Q: What does HSE12s give for NiPS(010) surface [Pca21, orthorhombic] (11.0 Å film)?
A: The computed VBM–CBM gap is 0.00 eV.

Q: What does HSE06 hybrid DFT give for MgTaIrZn(110) surface [F-43m, cubic] (4.4 Å film)?
A: The computed VBM–CBM gap is 0.00 eV.

Task: estimate the r2SCAN meta-GGA result for K2PuCl6 [C2/m, monoclinic] (remark: doubtful: the run may have ended in a false, metastable or unconverged electronic or spin state).
Answer: computed VBM–CBM gap 0.86 eV

Q: What does DFT (PBEsol) give for Cd8Zr3TiO16 [P2, monoclinic]?
A: The computed VBM–CBM gap is 1.77 eV.

Q: What does DFT-LDA give for a 2D sheet of NbS2H [R3m, rhombohedral] (2 layers)?
A: The computed VBM–CBM gap is 1.88 eV.

Q: What does HSE06 hybrid DFT give for Hf2MnIr(110) surface [P4/mmm, tetragonal] (4.5 Å film)?
A: The computed VBM–CBM gap is 0.00 eV.

Task: estimate the HSE12 result for Ag7In6 [R-3m, rhombohedral].
Answer: computed VBM–CBM gap 0.00 eV

Task: estimate the DFT (PBEsol) result for V4W5(001) surface [C2/m, monoclinic] (6.5 Å film).
Answer: computed VBM–CBM gap 0.00 eV

Task: estimate the DFT (PBEsol) result for Sr2Cu2Zn [C2/m, monoclinic].
Answer: computed VBM–CBM gap 0.00 eV

Task: estimate the DFT-LDA result for CsLu2Br7 [Cmmm, orthorhombic].
Answer: computed VBM–CBM gap 2.94 eV

Task: estimate the DFT-LDA result for a 2D sheet of ScIn2Se4 [R-3m, rhombohedral] (1 layer).
Answer: computed VBM–CBM gap 0.00 eV

Q: What does HSE06+D3 give for a 2D sheet of Ga4TeS3 [Cm, monoclinic] (1 layer)?
A: The computed VBM–CBM gap is 2.31 eV.

Q: What does r2SCAN meta-GGA give for La5PSe4(110) surface [I4/mmm, tetragonal] (9.0 Å film)?
A: The computed VBM–CBM gap is 0.00 eV.

Q: What does HSE06 hybrid DFT give for Rb2OsO4 [I-42m, tetragonal]?
A: The computed VBM–CBM gap is 2.52 eV.

Q: What does HSE06 hybrid DFT give for AuSbS2 [P-1, triclinic]?
A: The computed VBM–CBM gap is 1.75 eV.

Q: What does HSE06 hybrid DFT give for In2Ga3As3Sb2(100) surface [Imm2, orthorhombic] (6.3 Å film)?
A: The computed VBM–CBM gap is 0.76 eV.

Task: estimate the r2SCAN meta-GGA result for KScSe2(11-20) surface [R3m, rhombohedral] (13.8 Å film).
Answer: computed VBM–CBM gap 1.81 eV

Q: What does HISS give for Mg2C [Fm-3m, cubic]?
A: The computed VBM–CBM gap is 1.74 eV.

Q: What does HSE06 hybrid DFT give for LaSeO3F(010) surface [P21/m, monoclinic] (3.7 Å film)?
A: The computed VBM–CBM gap is 4.84 eV.

Task: estimate the DFT-LDA result for the (001) surface of Bi2O2Se [C2/c] (8.6 Å film).
Answer: computed VBM–CBM gap 1.79 eV

Q: What does r2SCAN meta-GGA give for Ti2Si(10-10) surface [P63/mmc, hexagonal] (11.4 Å film)?
A: The computed VBM–CBM gap is 0.00 eV.

Task: estimate the vdW-DF-C09 result for Pt7Au2(0001) surface [P-31m, trigonal] (6.9 Å film).
Answer: computed VBM–CBM gap 0.00 eV

Q: What does r2SCAN meta-GGA give for Zr6CuGe2 [P-62m, hexagonal]?
A: The computed VBM–CBM gap is 0.00 eV.

Q: What does HISS give for the (11-20) surface of CsMnBiCl6 [P312] (6.8 Å film)?
A: The computed VBM–CBM gap is 5.31 eV.